DFT results

With HSE06+D3(BJ), we obtain for ordered TiSe1.25S0.75 (No. 6) an average DOS within approximately ±0.4 eV of the Fermi level of 0.141 states/eV per atom.
With HSE, we obtain for UWB4 (Cmmm) (+1% biaxial strain in the (001) plane) an average DOS within approximately ±0.4 eV of the Fermi level of 0.269 states/eV per atom and a spin polarization P close to the Fermi level of -8.36 %.
Calculations on Mn4CoPd15 (No. 123) with r²SCAN yield an average DOS within approximately ±0.4 eV of the Fermi level of 0.780 states/eV per atom, a spin polarization P close to the Fermi level of -32.44 % and a maximum local spin moment of 4.107 μB.
Calculations on NbW3Se7Te (No. 156) (-1.5% [1-100] uniaxial strain) with r²SCAN yield an average DOS within approximately ±0.4 eV of the Fermi level of 0.261 states/eV per atom.
Calculations on Pt2Ti2MoWS12 (No. 5) (at the lattice parameters of Pt2Sn2MoWS12) with r2SCAN+rVV10 yield an average DOS within approximately ±0.4 eV of the Fermi level of 0.281 states/eV per atom, a spin polarization P close to the Fermi level of 1.95 % and a maximum local spin moment of 2.049 μB.
With r²SCAN, we obtain for Fe2Au5Si (No. 55) (remark: not the ground state) an average DOS within approximately ±0.4 eV of the Fermi level of 0.485 states/eV per atom, a spin polarization P close to the Fermi level of -43.64 % and a maximum local spin moment of 3.232 μB.
Calculations on PuTl3 (No. 221) (biaxially strained by +3% in the (111) plane) with TM yield an average DOS within approximately ±0.4 eV of the Fermi level of 1.826 states/eV per atom and a maximum local spin moment of 5.511 μB.
With r2SCAN-L, we obtain for In5B2N5P2 (R3m) an average DOS within approximately ±0.4 eV of the Fermi level of 0.204 states/eV per atom.
With vdW-DF2, we obtain for Sc4Co2PdZn (No. 166) (moments aligned ferromagnetically) an average DOS within approximately ±0.4 eV of the Fermi level of 0.698 states/eV per atom, a spin polarization P close to the Fermi level of 0.86 % and a maximum local spin moment of 0.303 μB.
With r²SCAN, we obtain for LiBa2PtO6 (P4/mmm) (P4/mmm order with 67% unlike pairs) an average DOS within approximately ±0.4 eV of the Fermi level of 0.945 states/eV per atom and a total energy with respect to the Fm-3m-ordered phase of 153.2 meV atom⁻¹.
With BEEF-vdW, we obtain for Ba2RuNbO6 (No. 139) an average DOS within approximately ±0.4 eV of the Fermi level of 0.334 states/eV per atom, a spin polarization P close to the Fermi level of -56.43 % and a maximum local spin moment of 0.769 μB.
Calculations on SnSi6C3Ge4 (No. 160) with SCAN yield an average DOS within approximately ±0.4 eV of the Fermi level of 0.084 states/eV per atom.
Calculations on Fe12Mn3Ni (Pm-3m) with HSE yield an average DOS within approximately ±0.4 eV of the Fermi level of 0.405 states/eV per atom, a spin polarization P close to the Fermi level of -38.65 % and a maximum local spin moment of 3.816 μB.
With DFT-LDA, we obtain for BaSrCo4P8 (P4/mmm) (+3% biaxial strain in the (001) plane, other dimensions held) an average DOS within approximately ±0.4 eV of the Fermi level of 0.567 states/eV per atom and a mean in-plane normal stress in the tension-positive convention of 7.523 GPa.
Calculations on FeCo2Ni9 (No. 123) with r²SCAN yield an average DOS within approximately ±0.4 eV of the Fermi level of 0.951 states/eV per atom, a spin polarization P close to the Fermi level of -70.76 %, a C11 of 224.5 GPa, a C12 of 244.6 GPa, a C13 of 166.4 GPa and a C33 of 307.1 GPa.
With GAM, we obtain for W3RuS4 (P-1) an average DOS within approximately ±0.4 eV of the Fermi level of 0.494 states/eV per atom.